{"formula": "CmTiO3Cl", "sg": "C2/m", "xc": "r2SCAN shifted to the HSE06 gap", "refractive index at 589 nm (along b)": 2.09, "refractive index at 589 nm (at 44° from c)": 2.09, "refractive index at 589 nm (at 27° from a)": 2.13}
{"formula": "ZrMnCuS4", "sg": "Imma", "xc": "r2SCAN meta-GGA", "log moment slope with log volume": 0.57, "hydrostatic bulk modulus [GPa]": 81.5}
{"formula": "AcZrSbO6", "sg": "P-31c", "xc": "r2SCAN meta-GGA", "energy of formation [eV/atom]": -2.94}
{"formula": "CuPaGeO", "sg": "P4/nmm", "xc": "r2SCAN meta-GGA", "electrons per atom (filled shells, Pa 6d)": 2.2, "band centre from the Fermi level (filled shells, Pa 6d) [eV]": -4.79, "electrons per atom (filled shells, Pa 5f)": 1.7, "band centre from the Fermi level (filled shells, Pa 5f) [eV]": -2.16, "electrons per atom (filled shells, Cu 3d)": 9.7, "band centre from the Fermi level (filled shells, Cu 3d) [eV]": -3.48}
{"formula": "Na5IO4Cl2", "sg": "Amm2", "xc": "r2SCAN meta-GGA", "distance to the next valence band [eV]": 0.25}
{"formula": "Ag2BiScS4", "sg": "P2/m", "xc": "r2SCAN shifted to the HSE06 gap+SOC", "refractive index at long wavelengths": 3.33, "electronic permittivity": 11.1, "refractive index at 589 nm": 4.53, "birefringence at long wavelengths": 0.351, "birefringence at 589 nm": 1.060, "onset of direct absorption at 1 per μm [eV]": 1.99}
{"formula": "TiHfSe4", "sg": "P2/m", "xc": "HSE06 hybrid DFT", "calculated least direct gap [eV]": 0.61, "calculated band gap with spin-orbit coupling [eV]": 0.27, "calculated least direct gap with spin-orbit coupling [eV]": 0.42}
{"formula": "CrInPbF6", "sg": "P-31c", "xc": "r2SCAN+U", "mean electron mass [m_e]": 1.30}